Simulation summary

formula  symmetry  system  theory  remark  result  measured
InAgSe2  P2/m  -  PBEsol  -  Debye characteristic temperature from elastic data 179.1 K  InAgSe2 (chalcopyrite, I-42d): Debye temperature = 138 K (single crystal)
Ga1 H1 O3 Sr2  #107  -  TASK  -  theoretical E_gap 4.38 eV  -
Ni2 Pt3  #12  -  PBEsol  -  cell volume per atom 13.3 Å³ per atom  -
Ni1 Ta2  #69  -  PBEsol  -  electronic DOS in a window of about ±0.2 eV centered on the Fermi energy 0.848 states/eV per atom; Fermi velocity averaged over the Fermi surface 4.147 10⁵ m/s  -
RbLiGeF6  P312  -  RS-DDH  -  theoretical smallest valence-to-conduction band gap at the same k-point 12.38 eV  -
Ba1 Bi1 In1  #156  -  r2SCAN  -  cell volume per atom 38.0 Å³ per atom  -
ordered In0.2Ga0.8As  #44  -  PBEsol  -  modulus of rigidity (Hill average) 38.80 GPa; polycrystalline Young's modulus (Hill) 97.27 GPa; Poisson's ratio ν_H in the Hill approximation 0.253; H_V (empirical estimate) 5.859 GPa; longitudinal acoustic velocity (polycrystalline average) 4.670 km s⁻¹; transverse acoustic velocity v_T in polycrystalline form 2.684 km s⁻¹  -
Al2 B1 P3  #156  (0001) in-plane biaxial strain of -1%  r2SCAN  -  cell volume per atom 17.3 Å³ per atom  -
HgSn2Se2Te  P3m1  on the lattice of PbSn2Se2Te  r2SCAN  doubtful: a control may not isolate what it is meant to, or may not be quite as described  theoretical E_gap 0.17 eV  -
ordered Sn0.2Si0.8C  #44  -  GLLB-SC  -  theoretical E_gap 1.87 eV  -
Cu2 Si1  #129  at the lattice parameters of Ni2Si  PBEsol  -  ρλ figure of merit for c-axis transport 10.33 10⁻¹⁶ Ω m²  -
Ag1 Cs1 Mg1 Te2  #119  -1.5% uniaxial deformation along [100]  PBEsol+D3(BJ)-ATM  without LO-TO splitting  top zone-centre optical mode 264 cm⁻¹  -
K1 Li1 Se1  #129  -  PBEsol  -  second-order elastic constant C44 13.82 GPa; Poisson's ratio ν_H in the Hill approximation 0.243; longitudinal acoustic velocity (polycrystalline average) 4.062 km s⁻¹; transverse acoustic velocity v_T in polycrystalline form 2.366 km s⁻¹; Debye characteristic temperature from elastic data 271.7 K  -
As1 O5 V1  #129  -  r²SCAN+D3(BJ)  without LO-TO splitting  top zone-centre optical mode 1036 cm⁻¹  -
Ag1 Hf2 Mo1  #123  -  vdW-DF3-opt1  -  electronic DOS in a window of about ±0.2 eV centered on the Fermi energy 0.798 states/eV per atom; Fermi velocity averaged over the Fermi surface 4.087 10⁵ m/s  -
Br2 Cl4 Hf1 Rb2  #139  -  PET-MAD-S 1.6+D3(BJ) (machine-learned potential)  -  heat of formation -2.27 eV per atom  -
BaLaCu2Sb2  P-3m1  -  PBEsol  without LO-TO splitting  top zone-centre optical mode 198 cm⁻¹  -
Ti3ZnN2  P63/mmc  -  r2SCAN  -  cell volume per atom 11.9 Å³ per atom  -
B1 C2 Mg2  #139  -  optB86b-vdW  -  cell volume per atom 11.5 Å³ per atom  -
Mn1 Sb1 Ti1  #129  -  PBEsol  -  heat of formation -0.37 eV per atom  -
Ag1 O2 Sr1  #123  -  r2SCAN  -  electronic DOS in a window of about ±0.2 eV centered on the Fermi energy 0.151 states/eV per atom; Fermi velocity averaged over the Fermi surface 8.482 10⁵ m/s; modulus of rigidity (Hill average) 52.38 GPa; polycrystalline Young's modulus (Hill) 134.9 GPa; second-order elastic constant C11 273.0 GPa; second-order elastic constant C12 118.4 GPa  -
ordered Ge0.5Sn0.5VC  #156  -  HSE06  -  heat of formation 0.58 eV per atom  -
Ag1 La1 S1 Se2 Sr1  #63  -  PBEsol+D3(BJ)  -  theoretical E_gap 1.64 eV  -
O2 W1  #139  -  r²SCAN+rVV10  -  electronic DOS in a window of about ±0.4 eV centered on the Fermi energy 1.283 states/eV per atom; frequency of the highest optical mode at Γ in the computed cell 562.3 cm⁻¹  -
ScZrNi2  Fm-3m  -  AM05  -  electronic DOS in a window of about ±0.2 eV centered on the Fermi energy 0.871 states/eV per atom; Fermi velocity averaged over the Fermi surface 3.850 10⁵ m/s  -
Pb5 S6 Zn1  #164  -  HSE12  -  theoretical E_gap 0.82 eV  -
Al1 Ga3 O8 Ti1  #8  at 5 GPa  PBEsol  without LO-TO splitting  top zone-centre optical mode 818 cm⁻¹  -
Ba1 H5 La1  #15  -  HSE06  -  cell volume per atom 16.2 Å³ per atom  -
B1 Nb1 O4  #82  at the lattice parameters of BVO4  AM05  -  theoretical smallest valence-to-conduction band gap at the same k-point 4.509 eV  -
Ca1 Te3  #41  -  HSE06  -  theoretical E_gap 0.41 eV  -
Nb1 O4 Ti1  #119  +2% uniaxial deformation along [001]  SevenNet-0 (machine-learned potential)  -  lowest zone-center optical phonon frequency (negative if imaginary) 82.91 cm⁻¹  -
Zr2CS MAX phase  #194  (10-10) plane strained biaxially by +3%, remaining dimensions unchanged  r2SCAN  -  avg. NN distance r_NN 2.441 Å; minimum distance from Zr to its nearest neighbors 2.336 Å; maximum first-shell Zr–neighbour separation r_max 2.373 Å  -